| Formula | Symmetry | System | Functional | Result | expt. |
|---|---|---|---|---|---|
| CsGeBr2Cl | Cm | - | r²SCAN | a-axis length 8.081 Å; b-axis length 7.916 Å; unit-cell edge length c 5.480 Å; crystal density 3.798 g/cm³; mean distance to the closest neighbouring atom 2.744 Å; lattice parameter β (conventional cell) 91.19 deg | - |
| GaAl$_5$Sb$_6$ | Pm, monoclinic | - | GGA-PBEsol | a-axis length 7.549 Å; b-axis length 4.358 Å; unit-cell edge length c 10.66 Å | - |
| La$_3$YO$_6$ | Cm, monoclinic | - | LDA | a-axis length 13.46 Å; b-axis length 3.831 Å; unit-cell edge length c 6.609 Å | - |
| ThSiS | I4/mmm, tetragonal | P replacing S, 1-in-10 replacement | r²SCAN | a-axis length 3.910 Å; unit-cell edge length c 17.29 Å; mean dopant-site bond length (CN = 5) 2.891 Å; per-atom volume change ΔV/V$_0$ 0.321 % | - |
| BaFe$_2$Al$_9$ | P6/mmm, hexagonal | Co replacing Fe, 1-in-4 replacement | r²SCAN | a-axis length 7.921 Å; unit-cell edge length c 3.942 Å; mean dopant-site bond length (CN = 9) 2.453 Å; per-atom volume change ΔV/V$_0$ -0.380 % | - |
| In2Ga5P7 | R3m | Zn substituting for Ga (site 4 of 5), 6.67% Zn | GGA-PBE | a-axis length 3.968 Å; unit-cell edge length c 68.73 Å; mean dopant-site bond length (CN = 4) 2.397 Å; per-atom volume change ΔV/V$_0$ -0.435 % | - |
| ordered ZnSnP$_{1.5}$As$_{0.5}$ | C2, monoclinic | S replacing P (site 2 of 2), 8.33% S doping, -1% biaxial strain in the (010) plane ({100} in the parent tetragonal cell) | GGA-PBEsol | a-axis length 12.60 Å; b-axis length 5.769 Å; unit-cell edge length c 5.624 Å; mean dopant-site bond length (CN = 4) 2.508 Å; per-atom volume change ΔV/V$_0$ 0.665 % | - |
| TaNbO5 | Pmc21 | - | GGA-PBEsol | a-axis length 3.557 Å; b-axis length 11.98 Å; unit-cell edge length c 5.677 Å | - |
| Li2InAlS4 | I-4 | - | GGA-PBE | a-axis length 5.685 Å; unit-cell edge length c 10.78 Å | - |
| ordered ScIn$_{0.5}$Ga$_{0.5}$O$_3$ | R3, rhombohedral | - | GGA-PBEsol | a-axis length 5.293 Å; unit-cell edge length c 13.98 Å | - |
| ordered Sc$_{0.5}$Al$_{0.5}$N | R$\bar{3}$m, rhombohedral | C replacing N, 1-in-14 replacement | GGA-PBEsol | a-axis length 3.047 Å; unit-cell edge length c 14.70 Å; mean dopant-site bond length (CN = 6) 2.157 Å; per-atom volume change ΔV/V$_0$ 0.940 % | - |
| CoNi$_3$Si$_8$ | Pmmm, orthorhombic | Sb replacing Si (next to 4 Ni), 1-in-16 replacement | GGA-PBEsol | a-axis length 3.842 Å; b-axis length 5.448 Å; unit-cell edge length c 7.661 Å; mean dopant-site bond length (CN = 4) 2.450 Å; per-atom volume change ΔV/V$_0$ 4.480 % | - |
| HfPtS4 | P2/m | - | PBE+D3(BJ) | a-axis length 5.627 Å; b-axis length 3.595 Å; unit-cell edge length c 5.885 Å; crystal density 7.005 g/cm³; mean distance to the closest neighbouring atom 2.446 Å; average distance from Hf to its 6 nearest neighbors 2.539 Å | - |
| EuIn$_2$As$_2$ | P6$_3$/mmc, hexagonal | - | GGA-PBEsol | a-axis length 4.210 Å; unit-cell edge length c 17.51 Å | a = 4.205, c = 17.887 Å (hexagonal) |
| Ta$_3$Ga | Pm$\bar{3}$n, cubic | - | GGA-PBE | a-axis length 5.193 Å; crystal density 14.53 g/cm³; mean distance to the closest neighbouring atom 2.673 Å; average distance from Ga to its 12 nearest neighbors 2.903 Å | - |
| ordered MgS$_{0.75}$Te$_{0.25}$ | Pm, monoclinic | Sb replacing Te (site 2 of 2), 1-in-4 replacement | r²SCAN | a-axis length 9.824 Å; b-axis length 4.072 Å; unit-cell edge length c 10.04 Å; mean dopant-site bond length (CN = 4) 2.790 Å; per-atom volume change ΔV/V$_0$ -0.050 % | - |
| HfTa2C3 | P2/m | Nb substituting for Ta (site 2 of 3), 12.5% Nb | r²SCAN | a-axis length 5.532 Å; b-axis length 3.197 Å; unit-cell edge length c 7.820 Å; mean dopant-site bond length (CN = 6) 2.272 Å; per-atom volume change ΔV/V$_0$ 0.114 % | - |
| spinel nickel germanate | - | - | GGA-PBEsol | a-axis length 8.200 Å | a = 8.221 Å (spinel) |
| ordered W$_{0.25}$Mo$_{0.75}$ | P4/mmm, tetragonal | - | GGA-PBEsol | a-axis length 4.436 Å; unit-cell edge length c 3.134 Å | - |
| TaSi2C3 | P3m1 | Sb substituting for Ta, 1 in 4 | GGA-PBEsol | a-axis length 3.165 Å; unit-cell edge length c 8.094 Å; mean dopant-site bond length (CN = 4) 2.147 Å; per-atom volume change ΔV/V$_0$ 1.105 % | - |
| 4H-silicon carbide | P6$_3$mc, hexagonal | B replacing C (site 1 of 2), 1-in-16 replacement | GGA-PBE | a-axis length 3.107 Å; unit-cell edge length c 10.24 Å; mean dopant-site bond length (CN = 4) 1.958 Å; per-atom volume change ΔV/V$_0$ 1.371 % | - |
| ordered Ge$_{2.5}$Si$_{0.5}$N$_4$ | Pm, monoclinic | In replacing Ge (site 3 of 5), x_In = 20% | r²SCAN | a-axis length 8.305 Å; b-axis length 3.084 Å; unit-cell edge length c 8.035 Å; mean dopant-site bond length (CN = 4) 2.056 Å; per-atom volume change ΔV/V$_0$ 6.701 % | - |
| SiRu | P4/mmm, tetragonal | Pt replacing Ru, 1-in-16 doping, with -0.8% equibiaxial strain parallel to (001) | GGA-PBEsol | a-axis length 2.886 Å; unit-cell edge length c 2.950 Å; mean dopant-site bond length (CN = 8) 2.571 Å; per-atom volume change ΔV/V$_0$ 0.850 % | - |
| FeCo$_3$PdNi$_3$ | P4mm, tetragonal | - | GGA-PBE | a-axis length 3.612 Å; crystal density 9.188 g/cm³; mean distance to the closest neighbouring atom 2.509 Å; average distance from Pd to its 12 nearest neighbors 2.570 Å | - |